Simulation summary

| formula | case | functional | remark | nuclear quadrupole coupling constant C_Q of ¹⁷O [MHz] |
|---|---|---|---|---|
| InGaZnO4 in the amorphous state | O atom (bonded to 1 Ga and 2 Zn; to 2 Ga and 2 Zn without the defect; 1.68 Å from the defect) at interstitial H (charge -1; as a hydroxyl; nearest metals Ga at 2.2 Å, Zn at 2.3 Å, Ga at 2.7 Å, Ga at 2.7 Å and In at 3.0 Å) | LAK on r2SCAN geometries | such values missed their lab check; a learned potential made the glass; metals trap two of the electrons, and in HSE06 such forms are almost never as stable as charge +1 | 4.03 |